First-principles data

optB88-vdW//rev-vdW-DF2 run on cyclo[CH(O)CHCHCH2CHCH]* → cyclo[CH(O)CHCHCHCHCH]* + H* on Ir(100) (remark: the same calculation in rev-vdW-DF2 missed its lab check) finished: activation barrier from the adsorbed reactant = 0.72 eV
optB88-vdW//rev-vdW-DF2 run on the reaction MoO2I2* → MoO2I* + I* on Mo(110) precovered with 10.7 NH per nm², 1.12 nm² cell (remark: the same calculation in rev-vdW-DF2 missed its lab check on clean surfaces' barriers; the layer rearranges into a higher form than its reference, and a lower one may exist) finished: activation barrier from the adsorbed reactant = 0.99 eV, energy of the transition state relative to the gas-phase reactant = -2.01 eV, energy of the transition state less that on the clean surface, both relative to the gas = 3.84 eV
rev-vdW-DF2 run on elementary step CH3CCCHCCHCH* → CHCHCCHC* + CH3C* on CoSi2(110) with mixed Co/Si termination (remark: this method missed its lab check) finished: activation barrier from the adsorbed reactant = 1.07 eV
optB88-vdW//rev-vdW-DF2 run on *SiHN(CH2CH(CH3)(O))(CH3)2 → *dmap + *SiH step on nickel (111), dmap: 1-dimethylamino-2-propoxide (remark: the same calculation in rev-vdW-DF2 missed its lab check) finished: activation barrier from the adsorbed reactant = 0.24 eV
optB88-vdW//rev-vdW-DF2 run on surface dissociation step RuCl2(CO)3* + * → RuCl(CO)3* + Cl* on Al/Ru-terminated RuAl(110) (remark: the same calculation in rev-vdW-DF2 missed its lab check; the barrier may be too low, as DFT didn't follow the whole path; it probably has a faster way to split) finished: activation barrier from the adsorbed reactant = 0.14 eV, energy of the transition state relative to the gas-phase reactant = -4.52 eV
rev-vdW-DF2 run on (CH3)2NNH2(ads) → CH3N(CH2)NH2(ads) + H(ads) on Ru(0001) at a PhEt precoverage of 1.3 nm⁻², 1.59 nm² cell, PhEt: ethylbenzene (remark: this method missed its lab check on clean surfaces' barriers) finished: activation barrier from the adsorbed reactant = 0.73 eV
RPBE//rev-vdW-DF2 run on dissociation of adsorbed SiH3Cl into adsorbed SiH2Cl and adsorbed H on the Si-terminated (011) surface of PtSi (b < a < c setting) precovered with 15.8 Si per nm², A = 1.58 nm² (remark: the search may have missed a lower arrangement of the layer; the reactant is unbound in this method, so this means little) finished: activation barrier from the adsorbed reactant = 0.57 eV
RPBE//rev-vdW-DF2 run on transfer of one chlorine atom from Si2Cl6* to the surface, leaving SiCl2SiCl3*, on NiSi(111) (Ni/Si-terminated, 2.6 preadsorbed PF3/nm²), A = 1.16 nm² (remark: the saddle is mainly another motion than the bond's breaking; the reactant is unbound in this method, so this means little) finished: activation barrier from the adsorbed reactant = 1.44 eV
r2SCAN+rVV10//rev-vdW-DF2 run on the reaction SiHOC(CH3)(CHC(CH3)(O))* → SiOC(CH3)(CHC(CH3)(O))* + H* on Sc/Si-terminated ScSi(010) (axes c < a < b) (remark: the same calculation in rev-vdW-DF2 missed its lab check; the barrier may be too low, as DFT didn't follow the whole path) finished: activation barrier from the adsorbed reactant = 0.87 eV
optB88-vdW//rev-vdW-DF2 run on Ti(CH3)Cl3* → TiCl3* + CH3* on silicon-terminated C54-TiSi2(111) with 5.9 preadsorbed I/nm², A = 1.36 nm² (remark: the same calculation in rev-vdW-DF2 missed its lab check on clean surfaces' barriers; an adsorbed state may be short-lived; the layer has a lower arrangement that the search missed; only an estimate, as no saddle converged) finished: activation barrier from the adsorbed reactant = 0.51 eV
RPBE//rev-vdW-DF2 run on dissociation of adsorbed CH3C(O)CHC(CH2)O into adsorbed CH3C(O)CHCCH2 and adsorbed O on the Si-terminated (011) surface of IrSi (b < a < c setting) precovered with 15.3 Si per nm², A = 1.57 nm² (remark: the surface itself rearranges; an adsorbed state may be short-lived; the barrier may be too high, as the path starts above the reactants' lowest state; the layer is metastable) finished: activation barrier from the adsorbed reactant = 1.27 eV
RPBE//rev-vdW-DF2 run on the reaction AlHCl* → AlCl* + H* on Al/Cu-terminated η2-CuAl(001) (axes b < c < a) finished: activation barrier from the adsorbed reactant = 0.93 eV
rev-vdW-DF2 run on reaction Ni(Me-amd)* → Ni* + Me-amd* on Si-terminated NiSi2(111) precovered with 5.2 CH3 per nm², 1.15 nm² cell, Me-amd: N,N'-dimethylacetamidinate (remark: this method missed its lab check on clean surfaces' barriers; the barrier may be too high, as the path starts above the reactants' lowest state; the saddle has no imaginary mode on a rigid slab) finished: activation barrier from the adsorbed reactant = 1.46 eV, reverse activation barrier from the separately adsorbed products = 1.23 eV, energy of the transition state less that on the clean surface, both relative to the gas = 0.62 eV
rev-vdW-DF2 run on elementary step Ta(CH3)3Cl2* → Ta(CH3)2Cl2* + CH3* over the Al termination of Al3Ta(110) in the presence of preadsorbed tantalum (17.9 atoms/nm²), A = 1.4 nm² (remark: this method missed its lab check on clean surfaces' barriers; it may split as it lands; DFT didn't follow the whole path; further bonds break past the saddle) finished: activation barrier from the adsorbed reactant = 0.34 eV
optB88-vdW//rev-vdW-DF2 run on reaction NiCp(NO)* → Ni(cyclo[CCHCHCHCH])(NO)* + H* on Al-terminated NiAl(100) (remark: the same calculation in rev-vdW-DF2 missed its lab check; an adsorbate's ring lies on the surface, and has nearly left its metal; it probably has a faster way to split) finished: activation barrier from the adsorbed reactant = 1.20 eV
RPBE//rev-vdW-DF2 run on the reaction Rh(C2H4)2(acac)* → Rh(C2H4)2* + acac* on Rh(111) precovered with 11.4 Al per nm², 1.57 nm² cell, acac: acetylacetonate (remark: the surface itself rearranges; it may split as it lands; the layer has a lower arrangement that the search missed; the search may have missed a lower arrangement of the layer) finished: activation barrier from the adsorbed reactant = 0.41 eV